DFT results

[HISS] monoclinic HfZrS4 (space group C2/m): computed E_gap = 2.10 eV
[HSE06 hybrid DFT] hexagonal Ni7Cu2(10-10) slab (space group P-62m), 5.9 Å film: DOS within ~0.2 eV of EF = 0.287 states/eV per atom, spin polarization ratio near the Fermi energy = -11.44 %, maximum local spin moment = 0.978 Bohr magnetons